[r2SCAN+rVV10] tetragonal PbSe2 [I4/mcm], (1 0 0) surface plane, slab thickness = 6.4 Å: ionization potential = 5.0 eV
[SG4] monoclinic CaLa2ZrO6 [P21/c], (0 1 0) surface plane, slab thickness = 9.0 Å: ionization potential = 5.1 eV
[r2SCAN+rVV10] trigonal La2H2Cl3I [P3m1], neutral Cl self-interstitial, 32-atom supercell, referenced to the pure elements (remark: doubtful: it includes the strain energy of another functional's geometry): defect formation energy = 1.3 eV
[AM05] orthorhombic TiPd martensite: electronic density of states near the Fermi level (within about 0.4 eV) = 1.177 states/eV per atom
[HISS] orthorhombic NbW2Mo [Immm], (0 1 0) surface plane, slab thickness = 6.7 Å (remark: doubtful: it includes the strain energy of another functional's geometry): γ_surf = 3.8 J/m2
[DFT-PBEsol] Mn3Al10 [P63/mmc]: electronic density of states near the Fermi level (within about 0.4 eV) = 0.520 states/eV per atom, spin polarization near EF = 8.33 %, maximum atom-resolved spin moment = 0.751 μ_B
[DFT-r2SCAN] trigonal La6NiSn2 [P31m], neutral Sn vacancy defect, 27 atoms/cell (remark: doubtful: the cells may differ in a second way, such as a distortion that only some of them made, so their differences needn't come from the stated change): mean outward NN displacement Δr around the defect = 0.001 Å, maximum atomic displacement in the host lattice = 0.576 Å
[LAK] Sc2CuAuGa2 [Pmc21]: electronic density of states near the Fermi level (within about 0.4 eV) = 0.439 states/eV per atom
[vdW-DF3-opt1] rhombohedral Ba2PdGe [R3m], (11-20) surface plane, slab thickness = 6.7 Å: electronic density of states near the Fermi level (within about 0.2 eV) = 1.075 states/eV per atom
[r2SCAN+SOC] rhombohedral Sr2CuSi [R3m], neutral H interstitial, 28 atoms/cell: electronic density of states near the Fermi level (within about 0.4 eV) = 0.550 states/eV per atom
[DFT (LDA)] trigonal Na3Bi [P-3c1], (10-10) surface plane, slab thickness = 13.5 Å: E_vac − EF = 3.8 eV
[DFT-PBEsol] orthorhombic Cu3Ag2Al4 [Imm2]: electronic density of states near the Fermi level (within about 0.4 eV) = 0.310 states/eV per atom, energy relative to the composition-weighted average of Cu5Al4 and Ag5Al4 in their I4/mmm forms = 37.91 meV/atom
[DFT-PBEsol] cubic ZrNi4Ga [F-43m]: electronic density of states near the Fermi level (within about 0.4 eV) = 0.820 states/eV per atom
[DFT-PBEsol] cubic Ba2FeBiO6 [Fm-3m], (1 1 0) surface plane, slab thickness = 8.7 Å (remark: not the ground state): maximum atom-resolved spin moment = 3.691 μ_B
[MACE-MPA-0 (machine-learned potential)] YScAs [P4/nmm]: enthalpy of formation = -1.0 eV per atom
[DFT-r2SCAN] AlB2-type ZrB2 [P6/mmm], Ga substituting for B, 1 out of 16: substitutional energy = 2.7 eV
[DFT-HSE06] orthorhombic Hg8STe7 [Fmm2], neutral Hg vacancy defect (site 1 of 4), 32 atoms/cell: calculated widest gap in the density of states around EF = 0.212 eV, calculated HOMO-LUMO gap = 0.000 eV
[DFT-HSE06] cubic Ba2AuCu [Fm-3m], (1 1 0) surface plane, slab thickness = 5.5 Å: E_vac − EF = 2.1 eV
[r2SCAN+SOC] tetragonal Hf3Zr2C2N3 [I4mm], neutral N vacancy defect (site 3 of 3), 50-atom supercell, referenced to the pure elements (remark: doubtful: it includes the strain energy of another functional's geometry): defect formation energy = 3.6 eV
[DFT-PBEsol] cubic Li3NbO4 [I-43m], Pb substituting for Li, 1 out of 12: total spin magnetic moment of the cell = 0.969 μ_B, maximum atom-resolved spin moment = 0.237 μ_B
[DFT-r2SCAN] cubic YScPt2 [Fm-3m]: unit-cell parameter a = 6.779 Å, density = 11.17 g cm⁻³, mean distance to the closest neighbouring atom = 2.936 Å, smallest interatomic separation = 2.936 Å
[LAK] trigonal Ta4NbCN4 [P3m1], Mo substituting for Nb, 1 out of 4: electronic density of states near the Fermi level (within about 0.4 eV) = 0.263 states/eV per atom
[DFT-r2SCAN] tetragonal Co11Pb3Si2 [P4/mmm]: electronic density of states near the Fermi level (within about 0.4 eV) = 0.623 states/eV per atom, spin polarization near EF = -45.61 %, maximum atom-resolved spin moment = 2.010 μ_B
[PET-OMat-S (machine-learned potential)] Zr3IrRhNiAl3 [P3], neutral Al-on-Zr antisite, 27-atom cell, from the pure elements: defect formation energy = 0.9 eV